Ta4BC [P4/mbm, no. 127]
functional: GGA-PBEsol
density of electronic states g(E) within roughly 0.4 eV on either side of the Fermi level: 0.453 states/eV per atom
isotropic shear modulus μ (Hill approximation): 172.7 GPa
VRH-averaged elastic modulus E: 428.1 GPa
single-crystal elastic constant C11: 547.1 GPa
single-crystal elastic constant C12: 120.6 GPa
single-crystal elastic constant C13: 170.0 GPa

BiTe [F-43m]
functional: GGA-PBEsol
density of electronic states g(E) within roughly 0.4 eV on either side of the Fermi level: 0.795 states/eV per atom
relative energy (rocksalt phase = 0): 340.4 meV/atom

Nb6Cr5Ni [Immm], -3.6% uniaxial strain along [001], other dimensions held
functional: r2SCAN+SOC
density of electronic states g(E) within roughly 0.4 eV on either side of the Fermi level: 0.870 states/eV per atom

SnZr3S4Se4 [P3m1]
functional: LDA
density of electronic states g(E) within roughly 0.4 eV on either side of the Fermi level: 0.193 states/eV per atom

Hf7Ga2O6 [C2/m, no. 12]
functional: r²SCAN
density of electronic states g(E) within roughly 0.4 eV on either side of the Fermi level: 0.251 states/eV per atom

OsSn2 [Fmmm, no. 69]
functional: r²SCAN
density of electronic states g(E) within roughly 0.4 eV on either side of the Fermi level: 0.646 states/eV per atom

HfScRu [Pmmm, no. 47]
functional: TPSS
density of electronic states g(E) within roughly 0.4 eV on either side of the Fermi level: 0.815 states/eV per atom

HfZr2S2Te3Se [P1, no. 1]
functional: r2SCAN+D3(BJ)
density of electronic states g(E) within roughly 0.4 eV on either side of the Fermi level: 0.170 states/eV per atom
energy relative to the Cm ordering with 44% unlike pairs: -5.321 meV/atom

uranium diantimonide [P4/nmm, no. 129]
functional: r²SCAN
density of electronic states g(E) within roughly 0.4 eV on either side of the Fermi level: 0.918 states/eV per atom
maximum atom-resolved spin moment: 2.023 μ_B
measured: ordered moment 1.9 μB (ZrSiS type, for U)

VTi2Si3C6 [P3m1, no. 156]
functional: r²SCAN
density of electronic states g(E) within roughly 0.4 eV on either side of the Fermi level: 0.276 states/eV per atom

Hf2Zr6ON [I4/mmm, no. 139]
functional: rMS-RPBEl
density of electronic states g(E) within roughly 0.4 eV on either side of the Fermi level: 0.798 states/eV per atom

Sr4Zn8SnGeSi6 [I-42m], at 7.5 GPa
functional: MS-B86bl
density of electronic states g(E) within roughly 0.4 eV on either side of the Fermi level: 0.163 states/eV per atom

Ta3NbFe4Co4Ga4 [P-43m, no. 215], ε_biax = -1.5% in the (111) plane
functional: r²SCAN
density of electronic states g(E) within roughly 0.4 eV on either side of the Fermi level: 0.470 states/eV per atom
spin polarization around the Fermi energy: 73.74 %
maximum atom-resolved spin moment: 0.706 μ_B

Sb2Ga2PAs3 [F-43m, no. 216]
functional: r²SCAN
density of electronic states g(E) within roughly 0.4 eV on either side of the Fermi level: 0.500 states/eV per atom

Cd6SSe4Te [P3m1, no. 156]
functional: LDA
density of electronic states g(E) within roughly 0.4 eV on either side of the Fermi level: 0.249 states/eV per atom

CdScPdNi [P4_2/mmc, no. 131]
functional: AM05
density of electronic states g(E) within roughly 0.4 eV on either side of the Fermi level: 0.629 states/eV per atom

Mo3PtS7Te [Pm, no. 6], -1.2% axial strain in the [100] direction
functional: r2SCAN+D3(BJ)
remark: doubtful: the average over energy may be far from the value at the Fermi level itself, and can even change the other way
density of electronic states g(E) within roughly 0.4 eV on either side of the Fermi level: 0.135 states/eV per atom

Ca3LaRh4Sn8 [Cm, no. 8], under 2 GPa pressure
functional: GGA-PBEsol
density of electronic states g(E) within roughly 0.4 eV on either side of the Fermi level: 0.396 states/eV per atom

Ni12AlP3 [P4/mmm, no. 123]
functional: HSE
density of electronic states g(E) within roughly 0.4 eV on either side of the Fermi level: 0.398 states/eV per atom

C14H8AuBi6O2 [P-1, no. 2], under 3 GPa pressure
functional: r2SCAN+D3(BJ)
density of electronic states g(E) within roughly 0.4 eV on either side of the Fermi level: 0.110 states/eV per atom

Ni3In [Pm-3m, no. 221], FM
functional: TPSS
density of electronic states g(E) within roughly 0.4 eV on either side of the Fermi level: 0.974 states/eV per atom
spin polarization around the Fermi energy: -33.96 %
maximum atom-resolved spin moment: 0.272 μ_B

Ti5NbIr6 [Immm, no. 71]
functional: r²SCAN
density of electronic states g(E) within roughly 0.4 eV on either side of the Fermi level: 0.576 states/eV per atom

PdPt3Si4 [P-1, no. 2], -3% axial strain in the [100] direction
functional: GGA-PBEsol
density of electronic states g(E) within roughly 0.4 eV on either side of the Fermi level: 0.250 states/eV per atom
E(ε) − E(0): 8.996 meV/atom
uniaxial stress (tension positive): -6.541 GPa

V4Se7S [P3m1], spins alternating (0001) planes
functional: MS-PBEl
density of electronic states g(E) within roughly 0.4 eV on either side of the Fermi level: 0.453 states/eV per atom
maximum atom-resolved spin moment: 1.323 μ_B

spinel CuCr2Te4, UUDD spin arrangement
functional: GGA-PBEsol
density of electronic states g(E) within roughly 0.4 eV on either side of the Fermi level: 0.419 states/eV per atom
maximum atom-resolved spin moment: 2.757 μ_B
ΔE relative to the FM-initialised state: 89.05 meV per Cr atom
measured: CuCr2Te4 (spinel, Fd-3m): ordered moment 1.982 μB (for Cr, 298 K, B site)

La4Pd3Rh [P-1], -2% biaxial strain in the (001) plane
functional: HSE
density of electronic states g(E) within roughly 0.4 eV on either side of the Fermi level: 0.574 states/eV per atom
E(ε) − E(0): 6.025 meV/atom
direction-averaged in-plane stress σ_ip (positive for tension): -1.928 GPa

MoFeIrPb [R3m, no. 160], keeping the MoFeIrGe lattice
functional: r²SCAN
density of electronic states g(E) within roughly 0.4 eV on either side of the Fermi level: 0.655 states/eV per atom
maximum atom-resolved spin moment: 2.836 μ_B

TiNbRh6Pb4 [Cmmm, no. 65]
functional: HSE
density of electronic states g(E) within roughly 0.4 eV on either side of the Fermi level: 0.514 states/eV per atom

KV2S2O [P4/mmm, no. 123]
functional: GGA-PBEsol
density of electronic states g(E) within roughly 0.4 eV on either side of the Fermi level: 0.341 states/eV per atom
maximum atom-resolved spin moment: 1.312 μ_B

Mo3Co4Ni5 [P4/mmm, no. 123], -2.25% axial strain in the [110] direction
functional: r²SCAN
density of electronic states g(E) within roughly 0.4 eV on either side of the Fermi level: 1.236 states/eV per atom
E(ε) − E(0): 5.673 meV/atom
uniaxial stress (tension positive): -7.486 GPa

CrZn3Se4 [P-43m, no. 215], ISPIN = 1
functional: LDA
density of electronic states g(E) within roughly 0.4 eV on either side of the Fermi level: 1.356 states/eV per atom

Y2Pt10Al3Ga [Amm2, no. 38]
functional: optB88-vdW
density of electronic states g(E) within roughly 0.4 eV on either side of the Fermi level: 0.243 states/eV per atom